Calculated properties

melt-quenched amorphous InGaZnO₄ (quench rate 3 K/ps), Zn atom (neighbours O at 1.84, 1.88 and 2.01 Å; nearest metal Ga at 3.13 Å; 2.01 Å from the defect) at an O vacancy (charge +1; the missing O was bonded to 1 In, 1 Ga and 1 Zn; nearest metals In at 2.0 Å, Zn at 2.0 Å, Ga at 2.6 Å, Ga at 3.2 Å and In at 3.8 Å) by DFT (r2SCAN) (remark: a learned potential made the glass; it may ionize in a larger cell; this form is never the stable one in HSE06) -> atomic s spin population ρs in the PAW sphere 0.009 electrons, α minus β p-electron population in the atom's PAW sphere 0.011 electrons, l = 2 spin population in the atom's PAW augmentation sphere 0.006 electrons